non-crystalline SiO₂ with 4.1 F atoms per square nanometre, etch step (*O)3SiF + H(g) → (*O)2SiHF + *O• (H• breaking the Si-O back bond, from the Si side), bonded neighbors of one Si in the initial state: F (1.56 Å), O (1.61 Å), O (1.62 Å), O (1.63 Å), lateral cell area 1.45 nm² by r2SCAN+rVV10 (remark: one patch of a glass that a learned potential made; one site of one small amorphous model; the surface is metastable, as it has a lower form) -> zero-point vibrational energy correction to the barrier from the adsorbed state 0.08 eV, zero-point contribution to the energy of the transition state above the separated reactants 0.13 eV, change in zero-point energy on adsorption, before reaction 0.05 eV, zero-point energy correction to the reaction energy, from separated reactants to product 0.17 eV
Br-Ge(100) surface (2×1, 1 Br on each dimer atom), etch step (*Ge)GeBr3 → *GeBr + GeBr2(g) (GeBr2 leaving; once the site has reacted with 2 Br2), cell area 1.28 nm² by r2SCAN+rVV10 (remark: a state is metallic, and so sensitive to the k-mesh; includes the strain of a crowded layer; other bonds change too; the group first parts from its back bond; the path was followed in a higher electronic state) -> zero-point correction to the activation barrier (from an intermediate) -0.02 eV